DFT results

monoclinic Nb3Ti [P2/m, #10] by isotropic Eliashberg theory in r²SCAN -> isotropic Eliashberg Tc (r2SCAN, SOC-corrected where applicable) 15.4 K
Ni3SiTa2 Laves phase (10-10) surface by r²SCAN -> surface energy σ 2.89 J m⁻²
elpasolite CoF6K2Na by r²SCAN+rVV10 -> average volume per atom 13.0 A^3/atom
LaTaO4 [P21/c] by r²SCAN -> mass per unit volume 8.02 g/cm3, decomposition energy ΔEd (compound minus competing phases) 48 meV/atom, cohesive energy Ec 7.33 eV atom⁻¹
rhombohedral IrKSe2 [R-3m, #166] by r²SCAN+rVV10 -> bulk modulus B 67 GPa
Sc4Pt3AuHg4 [P4mm] by r²SCAN -> magnetic moment 0.00 Bohr magnetons per atom
TiSiO4 [I41/amd] by r²SCAN+U -> calculated Eg^dir 3.25 eV
InBi2 [P-3m1] by r²SCAN+rVV10 -> average volume per atom 31.5 A^3/atom
NaZn2ScO4 [R-3m] by r²SCAN -> shear modulus 60 GPa, tensile modulus 155 GPa
tetragonal Mn3O16Pb9 [P-4n2, #118] by r²SCAN -> shear modulus 16 GPa, tensile modulus 45 GPa
trigonal CsP2S6Sb (0001) surface [P3, #143] by r²SCAN+rVV10 (remark: may be polar) -> surface energy σ 0.44 J m⁻²
tetragonal As5HfTa4 [I4_1, #80] by r²SCAN+rVV10 -> magnetic moment 0.00 Bohr magnetons per atom
PrReOsSi2 [I-4m2] by r²SCAN -> average volume per atom 17.8 A^3/atom
orthorhombic Ga4Ge4Ru4Si [Cmce, #64] by r²SCAN -> bulk modulus B 162 GPa
orthorhombic CaIrRh [Cmcm, #63], spin-orbit: if heavy by the Boltzmann equation for a metal (on r²SCAN's electron-phonon coupling, with PBEsol's spin-orbit correction) -> electron-phonon resistivity ρe-ph at room temperature 35.65 μΩ cm, electrical resistivity due to phonon scattering at room temperature in the direction of highest conductivity (r²SCAN plus any spin-orbit coupling correction) 28.96 μΩ cm, resistivity anisotropy ρ_max/ρ_min (r2SCAN, with any spin-orbit correction) 1.48, electronic mean free path ℓ at room temperature 4.6 nm, Drude relaxation time at room temperature (r2SCAN, with any spin-orbit correction) 9.4 fs, r2SCAN resistivity of a square wire of width 8 nm at room temperature, including any spin-orbit correction 41.6 μΩ cm
Tl4GaSi3Te9 [R-3m] by HSE -> calculated VBM–CBM gap 0.73 eV